First-principles data

| crystal | space group | case | method | remark | result |
|---|---|---|---|---|---|
| MnTl2Cl2Br4 | I4/mmm, #139 | (101) surface plane, 22.8 Å film | r2SCAN+rVV10 | - | magnetic moment 0.33 μB/atom |
| Zr3GeN | Cmcm, #63 | - | DFT-HSE06 | - | density of states within about 0.4 eV of the Fermi level 0.349 states/eV per atom |
| SnK2Br4 | C2/m, #12 | (100) surface plane, 18.6 Å film | HSEsol | - | computed smallest direct gap 3.267 eV |
| Sc4Mg5 | I4/mmm, #139 | - | DFT-PBEsol | - | bulk modulus 47 GPa |
| GaAl5P3As3 | Pm | neutral P interstitial, 24-atom cell, from the pure elements | DFT-HSE06 | doubtful: it includes the strain energy of another functional's geometry | formation energy 3.78 eV |
| Ga4SnO7 | Pmn21, #31 | Bi dopant on a Sn site, 1 in 4 | DFT-HSE06 | - | computed widest gap near the Fermi level 3.050 eV; computed gap between filled and empty levels 0.000 eV |
| VTi2Si2Ge | Cmmm, #65 | neutral antisite vanadium on the Ge sublattice, 36-atom cell | TM | - | density of states within about 0.4 eV of the Fermi level 0.742 states/eV per atom |
| Bi2Mg3 | R-3c, #167 | (0001) surface plane, 17.2 Å film | MS-PBEl | - | ionization potential 5.00 eV |
| Ca3Pt3Cu | Cmcm | neutral Ca vacancy (14-fold site), 42-atom cell, from the pure elements | DFT-PBEsol | - | formation energy 3.21 eV |
| AgTeSe4 | P2/c | (010) surface, 7.9 Å film | DFT-HSE06 | - | density of states within about 0.2 eV of the Fermi level 0.275 states/eV per atom |
| Heusler SnPd2Hf | - | (110) surface plane, 4.6 Å film | DFT-HSE06 | doubtful: it includes the strain energy of another functional's geometry | surface energy 1.37 J/m2 |
| AgPt4 | R-3m, #166 | - | DFT-HSE06 | - | density of states within about 0.2 eV of the Fermi level 0.856 states/eV per atom |